Calculated properties

When LiP2 [P21/c] is calculated with r²SCAN + SOC, the band gap Eg including spin-orbit coupling (r2SCAN) is 1.34 eV.

We ran r²SCAN + SOC on AgIn(SO4)2 [R-3] and found that its band gap Eg including spin-orbit coupling (r2SCAN) is 3.37 eV.

We ran r²SCAN + SOC on C5H16Cl2O9P2Zn [P-1] and found that its band gap Eg including spin-orbit coupling (r2SCAN) is 5.07 eV.

When RbBeVO4 (rubidium beryllium vanadium oxide) [Pna2_1] is calculated with r²SCAN + SOC, the band gap Eg including spin-orbit coupling (r2SCAN) is 3.89 eV.

When Cs2BaCd2O4 (cesium barium cadmium oxide) [C2/m] is calculated with r²SCAN + SOC, the band gap Eg including spin-orbit coupling (r2SCAN) is 1.92 eV.

We ran r²SCAN + SOC on Rb3MgH5 (rubidium magnesium hydride) [I4/mcm] and found that its band gap Eg including spin-orbit coupling (r2SCAN) is 3.46 eV.

When SrVHTeO6 [P21/c] is calculated with r²SCAN + SOC, the band gap Eg including spin-orbit coupling (r2SCAN) is 3.65 eV.

When RbCuMgSe2 (rubidium copper magnesium selenide) [Cmme] is calculated with r²SCAN + SOC, the band gap Eg including spin-orbit coupling (r2SCAN) is 2.44 eV.